Calculated properties

Formula & Symmetry & System & Method & Remark & Result \\
\hline
Pd_1 on clean InAs(110) & - & - & rev-vdW-DF2 & the same calculation in r2SCAN+rVV10 missed its lab check on barriers; the adatom is metastable, as it's lower once it enters or rearranges the surface; it may sink or react before it hops; it lies within the top layers, so is no ordinary adatom & adatom migration barrier for hopping in the most favorable direction 0.184 eV; E$_{a}$ for hopping along the second-fastest diffusion direction 0.995 eV \\
monoclinic HfO2 & P21/c & W on Hf's site next to a vacancy of O, on the O site with 3 Hf neighbours at a mean 2.08 Å, net spin 2 μB at charge +2 and 1 μB at charge +1, in a metastable form at charge +2 and +1 & DD-r2SCAN & the host also self-traps holes; such barriers missed their lab check, and real ones can be far lower & classical activation energy for hole capture at charge +1, from the CC diagram 2.23 eV; Marcus barrier for valence-band hole capture by the +1 charge state 2.10 eV \\
amorphous SiOCN with 11% H (modelled as Si40O40N18C10H14) & - & reaction Si-C + HCl → Si-Cl + H-C of one molecule with one Si-C bond, at one 1.98 Å bond picked for a low product, with the attacked Si bonded to 2 O, 1 N and 1 C, and the leaving C to 2 H and 2 Si at angles of 97°, 109° and 140° to the bond & transition-state theory on r2SCAN+rVV10 & not checked against measurements; the glass is a bond-switching model; other bonds change too; may be several orders of magnitude too high; no tunnelling or back reaction & intrinsic rate constant at 25 °C with the molecule in place at the bond (log10 of the value in s⁻¹) -18.0; base-10 logarithm of the per-bond reaction rate in s⁻¹ under equilibrium with the gas phase (p = 1 bar, T = 25 °C) -18.0 \\
NiAl & Pm-3m & Sb randomly substituted for Al, mean over directions with stationary atoms, defect-to-lattice-site ratio 11.8:100, or 24% of the aluminum positions & r2SCAN + Kubo-Greenwood on PBEsol geometries & a cell changed shape, which a film might not allow & residual electrical resistivity 32.8 uOhm cm; concentration-normalised residual resistivity of the defects 2.8 μΩ cm per % of sites \\
H transfer from adsorbed SiH$_{3}$N(CH$_{3}$)$_{2}$ to the surface, leaving adsorbed SiH$_{2}$N(CH$_{3}$)$_{2}$, on Si-terminated C54-TiSi$_{2}$(111) already bearing 1.7 C$_{6}$H$_{6}$ per square nanometer & - & cell cross-section 1.82 nm^2 & rev-vdW-DF2 & this method missed its lab check on clean surfaces' barriers; any barrier to entering the layer is left out & E$_{TS}$ relative to the gas-phase reactant -1.01 eV \\
amorphous indium gallium zinc oxide with an atomic ratio of In:Ga:Zn = 1:2:1 & - & O atom (bonded to 2 Ga and 2 Zn; 3.10 Å from the defect) at an O vacancy (charge 0; the missing O was bonded to 1 In and 2 Ga; nearest metals Ga at 1.6 Å, In at 1.9 Å, Ga at 2.4 Å, Zn at 2.8 Å and In at 3.6 Å) & LAK on r2SCAN geometries & such values missed their lab check; a learned potential made the glass & ¹⁷O quadrupolar coupling constant C_Q -1.51 MHz \\
F at the coincidence interface of Ru(0001) with two sheets of graphene & - & 0.82 nm² per solute atom, 13:16 coincidence of surface unit cells, 13.9° in-plane rotation, strain in graphene of -1% and -1% & r2SCAN+rVV10 & the same calculation in r2SCAN missed its lab check; an idealized interface, with no sites tried inside the graphene & solute-induced change in the work of separation per solute atom in the Rice-Wang model, solute on the Ru side after fracture (negative = embrittling) -1.75 eV; ΔW$_{sep}$ (solute on the Ru fracture surface) -0.34 J/m2 \\
monoclinic ZrO2 & P21/c & Nb on Zr's site next to a vacancy of O, charge 0, spin 1/2, on the O site with 4 Zr at a mean 2.21 Å, about C1 symmetry, nucleus: Zr with 6 O at 2.03 to 2.31 Å, 3.35 Å from the atom with the most spin & DFT-HSE06 & hardly checked against measurements for such a metal; the isotropic part is numerically unsure by about 3 MHz; the isotropic part lacks core polarization & ⁹¹Zr principal hyperfine coupling constant of smallest magnitude 6.65 MHz; intermediate-magnitude principal value of the ⁹¹Zr hyperfine tensor 7.45 MHz; zirconium-91 principal hyperfine coupling (largest in magnitude) 11.8 MHz \\